Calculated properties

HSE06+D3(BJ) gives a neutral C vacancy in a sheet of GeC (32-atom cell) (remark: doubtful) a VBM depth below vacuum of 4.72 eV.

DFT (LDA) predicts that the (10-10) surface of Al5GaN6 (P31m) (9.4 Å film) has a VBM depth below vacuum of 6.11 eV.